| formula | space group | system | theory | remark | result |
|---|---|---|---|---|---|
| trigonal BaSi2 | P-3m1 | +1.6% uniaxial strain along [11-20] | DFT-HSE06 | - | density of states within about 0.2 eV of the Fermi level 0.212 states/eV per atom; mean Fermi velocity 6.697 10⁵ m/s |
| Cu1 Li7 | Cmmm, #65 | at the lattice parameters of Ag7Cu | HISS | - | density of states within about 0.2 eV of the Fermi level 0.357 states/eV per atom |
| As1 Ti7 | I4/mmm, #139 | - | DFT-r2SCAN | - | density of states within about 0.2 eV of the Fermi level 1.197 states/eV per atom |
| Cs2RhCl5 | P4/mmm | - | DFT-r2SCAN | - | density of states within about 0.2 eV of the Fermi level 0.630 states/eV per atom; largest spin moment on one atom 0.221 μB |
| Sc5SiTe4 | I4/m | +4.5% biaxial strain in the (001) plane, other dimensions held | DFT-HSE06 | - | density of states within about 0.2 eV of the Fermi level 0.542 states/eV per atom; energy relative to the unstrained cell 38.28 meV/atom; mean in-plane stress, positive in tension 4.742 GPa |
| BaPt4Ag | F-43m | - | DFT-PBEsol | - | density of states within about 0.2 eV of the Fermi level 0.538 states/eV per atom; shear modulus (Hill average) 48.39 GPa; Young's modulus (Hill average) 131.1 GPa; elastic constant C11 205.9 GPa; elastic constant C12 123.4 GPa; elastic constant C44 53.84 GPa |
| Cr1 Mo1 N4 V2 | P-3m1, #164 | - | DFT (LDA) | - | density of states within about 0.2 eV of the Fermi level 0.396 states/eV per atom |
| Mn1 Pd8 | I4/mmm, #139 | - | PBEsol+SOC | - | density of states within about 0.2 eV of the Fermi level 1.413 states/eV per atom; largest spin moment on one atom 3.866 μB; largest orbital moment on one atom, in size 0.015 μB |
| Nb1 W7 | P4/mmm, #123 | - | WC | - | density of states within about 0.2 eV of the Fermi level 0.380 states/eV per atom |
| As1 Sb1 | P21/m, #11 | - | HSE06+D3(BJ) | - | density of states within about 0.2 eV of the Fermi level 0.122 states/eV per atom |
| Pd5 Si1 V1 | P4/mmm, #123 | - | DFT-PBEsol | - | density of states within about 0.2 eV of the Fermi level 0.654 states/eV per atom; spin polarisation near the Fermi level 84.26 %; shear modulus (Hill average) 82.62 GPa; Young's modulus (Hill average) 217.7 GPa; elastic constant C11 287.0 GPa; elastic constant C12 167.3 GPa |
| Se2 Ti1 | P63mc, #186 | under 4 GPa pressure | DFT (LDA) | - | density of states within about 0.2 eV of the Fermi level 0.361 states/eV per atom |
| Mo1 N4 Ti3 | R-3m, #166 | +2% equibiaxial strain in (0001) | DFT (LDA) | - | density of states within about 0.2 eV of the Fermi level 0.492 states/eV per atom |
| Co1 Te1 | I4/m, #87 | - | DFT-r2SCAN | - | density of states within about 0.2 eV of the Fermi level 0.724 states/eV per atom; shear modulus (Hill average) 39.72 GPa; Young's modulus (Hill average) 104.9 GPa; elastic constant C11 123.4 GPa; elastic constant C12 86.52 GPa; elastic constant C13 64.96 GPa |
| CuAl2Se4 | R-3m | - | rev-vdW-DF2 | doubtful | density of states within about 0.2 eV of the Fermi level 0.329 states/eV per atom |
| Fe3 Rh1 | Fm-3m, #225 | - | WC | - | density of states within about 0.2 eV of the Fermi level 0.693 states/eV per atom; mean Fermi velocity 2.643 10⁵ m/s; spin polarisation near the Fermi level 3.99 %; largest spin moment on one atom 2.804 μB |
| Al5 Cu1 Rh4 | P4/mmm, #123 | -1.2% equibiaxial strain in (001) | DFT-PBEsol | doubtful | density of states within about 0.2 eV of the Fermi level 0.229 states/eV per atom |
| gamma TiAl | - | under +1.5% shear between [110] and [001] | DFT-r2SCAN | - | density of states within about 0.2 eV of the Fermi level 0.793 states/eV per atom; mean Fermi velocity 4.089 10⁵ m/s; energy relative to the unstrained cell 1.409 meV/atom; shear stress 1.870 GPa |
| Al4 Ni3 Ru2 Ta1 | P4mm, #99 | - | DFT-r2SCAN | - | density of states within about 0.2 eV of the Fermi level 0.512 states/eV per atom |
| Au1 Pd1 | Pm-3m, #221 | - | DFT-HSE06 | - | density of states within about 0.2 eV of the Fermi level 0.368 states/eV per atom; mean Fermi velocity 6.962 10⁵ m/s |
| Co6 Ni2 Ru1 | Immm, #71 | - | GAM | - | density of states within about 0.2 eV of the Fermi level 1.190 states/eV per atom; spin polarisation near the Fermi level -72.46 %; largest spin moment on one atom 1.904 μB |
| B1 Sn1 Zr2 | R-3m, #166 | - | DFT-HSE06 | - | density of states within about 0.2 eV of the Fermi level 0.228 states/eV per atom |
| Cu2 Pd4 Si1 Y1 | R-3m, #166 | -1.5% equibiaxial strain in (0001) | DFT-r2SCAN | - | density of states within about 0.2 eV of the Fermi level 0.435 states/eV per atom; mean in-plane stress, positive in tension -3.273 GPa |
| Ta4AlW5 | P4/mmm | -2.4% biaxial strain in the (100) plane | MS1 | - | density of states within about 0.2 eV of the Fermi level 0.660 states/eV per atom |
| Ag1 Co1 Cu1 Sn1 | Pmmm, #47 | - | PBEsol+SOC | - | density of states within about 0.2 eV of the Fermi level 0.644 states/eV per atom; mean Fermi velocity 3.636 10⁵ m/s |
| Sc2Au2Zn3 | C2/m | +2.4% biaxial strain in the (100) plane | DFT-r2SCAN | - | density of states within about 0.2 eV of the Fermi level 0.436 states/eV per atom; energy relative to the unstrained cell 7.948 meV/atom; mean in-plane stress, positive in tension 3.031 GPa |
| Ti3Co2PtSi3 | Cm | +1% uniaxial strain along [001] | EV93 | - | density of states within about 0.2 eV of the Fermi level 0.700 states/eV per atom |
| Co1 O4 Re1 | Cmmm, #65 | - | DFT (LDA) | - | density of states within about 0.2 eV of the Fermi level 0.399 states/eV per atom |
| La5 P1 Sb4 | I4/mmm, #139 | - | DFT-PBEsol | - | density of states within about 0.2 eV of the Fermi level 0.139 states/eV per atom |
| CoAgCuAl5 | P3m1 | - | OFR2 | - | density of states within about 0.2 eV of the Fermi level 0.312 states/eV per atom |
| Ag6 Ga1 Zn1 | P-6m2, #187 | under 9 GPa pressure | PBEsol+SOC | doubtful: the k-mesh, or the interpolation on it, may be too coarse | density of states within about 0.2 eV of the Fermi level 0.273 states/eV per atom |
| ThSi2-type YSi2 | I41/amd, #141 | - | r²SCAN+D3(BJ) | - | density of states within about 0.2 eV of the Fermi level 0.399 states/eV per atom |